DFT results

compound	space group	case	functional	remark	result
Co2AgCu	R3m	-	PET-OMat-S (machine-learned potential)	-	bulk elastic modulus 141 GPa
TiMoGe4	No. 12	Zr_Ti, 1 in 6	PBEsol	-	energy of substitution 0.0 eV
Zr2Mo2C3	No. 160	V_Zr^0 (6-fold site), 28-atom cell, from the pure elements	r2SCAN+D3(BJ)-ATM	-	ΔEf 4.7 eV
Ag2In2GeO6	No. 12	V_In^0, 33-atom cell, from the pure elements	AM05	doubtful: it includes the strain energy of another functional's geometry	ΔEf 6.2 eV
wurtzite zinc sulfide	-	Te_S, 5.56% Te	HSE06	-	lattice parameter a 3.862 angstrom; c 6.326 angstrom; mean distance between the dopant and its 4 nearest neighbours 2.575 angstrom; change in cell volume per atom 2.232 %
Sr3ZnIn	No. 63	(001) facet, 11.3 Å film	HSE06	-	work function Φ 2.9 eV
Ag3MnF7	-	(010) film, about 11 Å thick (on the ordered crystal's own axes), with Na for the outermost Ag	HSE06	-	magnetic moment 0.3 μB/atom
Rb2HfCl6 (rubidium hafnium chloride)	-	(10-11)-oriented film, about 12 Å thick ({111} on the underlying cubic axes)	r2SCAN	-	IP 7.2 eV
tetragonal antiperovskite Li2HOCl	-	atomically thin sheet, 2 layers	LDA	doubtful	IP 8.7 eV
MgTiO3	P-1	(100) surface, 5.0 Å film	r2SCAN+rVV10	-	conduction band minimum below the vacuum level 2.0 eV
PtSiS	Pca21	-	EV93	-	average ε∞ 14.25; polarization-averaged long-wavelength refractive index 3.774
La2NiPtO6	No. 12	Al_Ni, 1 in 4	HSE06	not the ground state; doubtful: the k-mesh, or the interpolation on it, may be too coarse	theoretical HOMO-LUMO gap 0.184 eV
CsVCl6	No. 216	(110) facet, 17.7 Å film	HISS	-	theoretical minimum direct band gap 2.518 eV
Cu2TiTe3	-	I_Te (next to 3 Cu and 2 Ti) in a sheet, 8.33% I	r2SCAN+SOC	doubtful	work function Φ 4.2 eV
ScIn2GaN4	No. 8	(010) facet, 6.4 Å film	r2SCAN	-	IP 4.5 eV
Hf5Pt3	I4/mcm	neutral Hf vacancy (4-fold site), 32-atom cell	r2SCAN	-	mean outward relaxation of the nearest neighbours around the defect -0.205 angstrom; max. displacement of host atoms 0.259 angstrom
YIr2GaSi	P4/nmm	(100) surface, 8.1 Å film	PBEsol	-	work function Φ 4.3 eV
NaLiBe2As2	No. 164	As_Be^0, 54-atom cell, from the pure elements	rMS-RPBEl	doubtful: it includes the strain energy of another functional's geometry	ΔEf 2.5 eV
Zr2Co2Cu	P4/mbm	(101) surface, 12.2 Å film	r2SCAN+rVV10	-	mean density of states in a window of roughly ±0.2 eV centred on EF 0.833 states/eV per atom
ScInO3	No. 146	Sn_In (site 1 of 2), 1 in 8	SCAN+rVV10	doubtful: it includes the strain energy of another functional's geometry	energy of substitution 1.6 eV
Ba4Mg3Cd	Im-3m	-	r2SCAN	-	formation energy -0.1 eV atom⁻¹
Ti4Cu3O12	No. 204	-	PBEsol	-	mean density of states in a window of roughly ±0.4 eV centred on EF 0.296 states/eV per atom
SnSiGeSe6	C2	-	r2SCAN	-	formation energy -0.4 eV atom⁻¹
Si4CGe3	No. 5	Cu_i^0, 64-atom cell	PBEsol+D3	-	theoretical largest energy gap near the Fermi level 0.286 eV; theoretical HOMO-LUMO gap 0.000 eV
Y3Sc2In3N8	No. 12	-	AK13	-	theoretical largest energy gap near the Fermi level 1.990 eV; theoretical HOMO-LUMO gap 1.990 eV
Au2Ag	No. 139	V_Ag^0, 27-atom cell	PBEsol	-	mean density of states in a window of roughly ±0.4 eV centred on EF 0.249 states/eV per atom
Rh2Pd	No. 164	(0001) facet, 13.2 Å film	PBEsol	-	surface energy γ 2.6 J/m²
In6P2As3Sb	No. 115	V_In^0 (site 2 of 3), 24-atom cell, from the pure elements	HSE06	doubtful: it includes the strain energy of another functional's geometry	ΔEf 2.8 eV
NaAuS2O8	P21/c	-	PBEsol0	-	theoretical largest energy gap near the Fermi level 4.421 eV; theoretical HOMO-LUMO gap 4.421 eV
Pt7Ag2	P-31m	-	HSE06	-	mean density of states in a window of roughly ±0.2 eV centred on EF 0.805 states/eV per atom
IrPt8	I4/mmm	(001) surface, 7.8 Å film	HSE06	doubtful: it includes the strain energy of another functional's geometry	surface energy γ 2.0 J/m²
Nb2W2Se7Te	No. 1	I_Se (site 3 of 7), 1 in 14	HSE06+D3(BJ)	doubtful: the cells may differ in a second way, such as a distortion that only some of them made, so their differences needn't come from the stated change	energy of substitution 0.0 eV